ZnAlAsS (R3m) / MGGAC / hole mass (harmonic mean over directions): 0.367 m_e
Ga1 Nb1 O4 (P2_12_12) / DFT (r2SCAN) / hole mass (harmonic mean over directions): 1.865 m_e
Bi1 Li1 O6 Ti2 (P4mm) / r2SCAN+D3(BJ)-ATM / hole mass (harmonic mean over directions): 0.556 m_e
Bi1 F4 K1 (P4/mmm) / DFT (r2SCAN) / hole mass (harmonic mean over directions): 3.661 m_e
B3 Ga1 N4 (P3m1) / MGGAC / hole mass (harmonic mean over directions): 0.870 m_e
Cl2 S1 Zn2 (P-3m1) / rVV10 (remark: doubtful) / hole mass (harmonic mean over directions): 0.576 m_e
Mg4 S1 Te3 (R3m) / DFT-PBEsol / hole mass (harmonic mean over directions): 0.457 m_e
Cl1 I3 In1 Na1 Rb2 (Pm) / DFT-PBEsol / hole mass (harmonic mean over directions): 1.003 m_e / highest zone-centre vibration of the computed cell: 148.3 cm⁻¹